{"compound": "Cu", "space_group": "Fm-3m", "system": "solute Ga on the (111) surface, unreconstructed, with the B step (close-packed, with a triangular microfacet), on the vicinal (332) surface with terraces 11.7 Å wide, one Ga per 7.6 Å of step, relative to Ga in place of a top-layer Cu atom in the terrace's middle", "method": "r2SCAN+rVV10 on rescaled PBEsol geometries", "remark": "not checked against measurements; sensitive to the k-mesh", "substitutional site energy at a step-edge Cu position [eV]": -0.07, "relative energy of the solute on a first-layer Cu lattice site at the base of the step [eV]": 0.32, "site energy E_site as an adatom attached to the step edge (bulk reference for the extra host Cu atom) [eV]": 0.29, "relative energy of the adatom-on-terrace configuration (additional Cu atom taken at the bulk energy per atom) [eV]": 0.90}
{"compound": "the reaction Sc(Me-amd)Cp2* → Sc(Me-amd)(Cp)* + (Cp)* on Al/Sc-terminated Al3Sc(111) precovered with 2.5 CH3CH(CH2)CH3 per nm²", "system": "2.03 nm² cell, Me-amd: N,N'-dimethylacetamidinate", "method": "rev-vdW-DF2", "remark": "this method missed its lab check on clean surfaces' barriers; the barrier may be far too high, as the path may not begin at the reactant's lowest pose; the barrier may be far too high, as the top wasn't joined to the reactant; any barrier to entering the layer is left out; no saddle, as the path falls straight to the products", "barrier along the proposed path, relative to the gas-phase reactant [eV]": 0.02}
{"compound": "free-standing wurtzite (P6_3mc) GaN(0001) slab with 6 cation layers", "system": "2×2 cell, with 1 × (OH⁻ added on the positive face and H⁺ added on the negative face) per 35 Å² cell", "method": "PBEsol on r2SCAN+rVV10 geometries", "remark": "not checked against measurements; unsure, as the film's gap is nearly or fully closed in r2SCAN+rVV10; without spin, though a triplet is lower in r2SCAN+rVV10; includes the effect of the field from its faces' net charge; it may have no barrier to the lower form; only metastable", "surface excess energy per unit area relative to the parent crystal and gaseous H2O at 0 K, averaged over both sides [J/m^2]": 2.038, "0 K formation energy E_form relative to wurtzite bulk (P63mc) and H2O(g) [meV per cation]": 372.3, "H2O adsorption energy per pair of charges placed on the faces, relative to the clean slab (negative if exothermic) [eV]": -4.591}
{"compound": "α-cristobalite SiO2(101) with a single-silanol surface concentration of 4.9 × 10¹⁴ cm⁻²", "system": "reaction Y-O-H* + InMe3 → Y-O-InMe2* + CH4 (next cycle's ligand exchange; following O-H* + YCp3 → O-Y(C5H5)2* + CpH and then O-Y(C5H5)2* + H2O → O-Y(C5H5)(OH)* + CpH and then O-Y(C5H5)(OH)* + H2O → O-Y(OH)2* + CpH; the grafted Y is bonded to three O and one OH of the surface), 1.63 nm² cell", "method": "transition-state theory on r2SCAN+rVV10", "remark": "this method missed its lab check on barriers; a surface group had already gained or lost an atom, unlike in the equation; the reference surface relaxed to a lower form; the starting fragment isn't quite the equation's", "log10 surface reaction rate constant (s⁻¹, from the adsorbed state, 400 °C)": 4.7}
{"compound": "ZrHfO4", "space_group": "No. 7", "system": "titanium replacing hafnium paired with lanthanum replacing zirconium (Ti_{Hf}–La_{Zr}), polar orthorhombic phase, Hf and Zr in alternate (001) planes, charge -2, spin 1/2, about C1 symmetry, nucleus: Hf with 7 O at 2.04 to 2.23 Å, 3.49 Å from the atom with the most spin", "method": "HSE06", "remark": "hardly checked against measurements for such a metal; the isotropic part lacks core polarization", "¹⁷⁷Hf A-tensor eigenvalue of smallest magnitude [MHz]": 4.71, "¹⁷⁷Hf A-tensor eigenvalue of intermediate magnitude [MHz]": 5.03, "hafnium-177 hyperfine interaction tensor eigenvalue farthest from zero [MHz]": 5.38}
{"compound": "TiB2", "space_group": "No. 191", "system": "vacancy-assisted niobium migration, on Ti's site, paired with a vacancy of Ti", "method": "r2SCAN", "remark": "not checked against measurements; may not be converged with the cell's size", "vacancy–solute binding energy, positive for attraction [eV]": 0.28}
{"compound": "BeO (wurtzite), Mg content 8.33% of cation sites", "system": "stress-free, one quasi-random Be44Mg4O48 cell, lowest unconstrained path found for polarization reversal in 48 formula units", "method": "PBEsol", "remark": "not checked against measurements", "ΔEsw (switching barrier) [meV per formula unit]": 44.8}
{"compound": "cyclo[C(O)CH2CH2CHCHCH2CH2CH]* → cyclo[C(O)CH2CH2CCHCH2CH2CH]* + H* on Pt(111)", "method": "harmonic transition-state theory on RPBE//rev-vdW-DF2", "200 °C forward rate constant, log10(k/s⁻¹)": 5.5, "300 °C forward rate constant, log10(k/s⁻¹)": 6.8, "400 °C forward rate constant, log10(k/s⁻¹)": 7.8, "log10(k_rev/s⁻¹) at 300 °C, per site at unit coverages": 6.7}